Simulation summary

## SnCrO5 (tin chromium oxide) in Pm
PET-OMAD-S (machine-learned potential) results
volume: 12.3 Å³/atom

## Ba2LaNbO6 (barium lanthanum niobium oxide) in C2/m, +3% uniaxial strain along [001], other dimensions held
PET-OMAD-S (machine-learned potential) results
E_strain: 8.627 meV/atom
uniaxial normal stress (compression negative): 5.606 GPa

## Ba2YNbO6 in Fm-3m, on the lattice of Ba2ScNbO6
RPBE results
lowest q = 0 optical phonon frequency ν_opt (minus sign if imaginary): -96.57 cm^-1

## Mo4Se4TeS3 in Cm, +3% uniaxial strain along [100]
PET-OMAD-S+D3(BJ) (machine-learned potential) results
volume: 18.8 Å³/atom